[r²SCAN] ScLi2SbO (space group P4/mmm, no. 123): R(450 nm) = 35 %, R(550 nm) = 35 %, R(633 nm) = 34 %, R(650 nm) = 34 %
[r²SCAN] CaLaNi6Pd2B2 (space group P6/mmm): Vzz(Pd) = -10.4 ×10²¹ V/m², EFG asymmetry parameter η at the Pd site = 0.00, magnitude of the Pd quadrupole coupling constant = 167 MHz, highest nuclear quadrupole resonance frequency of palladium = 50.0 MHz, Vzz(B) = -0.52 ×10²¹ V/m², EFG asymmetry parameter η at the B site = 0.00